DFT results

We ran HSE06 on Hf-doped wurtzite Al₀.₇₅Sc₀.₂₅N with Hf on 18.8% of cation sites and charge-compensating vacancies on 6.25% of cation sites (relaxed lattice parameters and positions (zero stress), one Al₂₄Sc₁₂Hf₉N₄₈ SQS, no configurational averaging) and found that its ε11^S (static, ⊥ c) is 10.19 and its static dielectric constant parallel to c at constant strain, ε∥^S is 29.99.
We ran r2SCAN+rVV10 on wurtzite Al₀.₆₇Sc₀.₃₃N alloyed with Mg and Hf at 4.17% and 4.17% of the cation sites, respectively (relaxed lattice parameters and positions (zero stress), one Al₂₈Sc₁₆Hf₂Mg₂N₄₈ SQS, no configurational averaging) and found that its ε11^S (static, ⊥ c) is 9.60 and its static dielectric constant parallel to c at constant strain, ε∥^S is 13.61.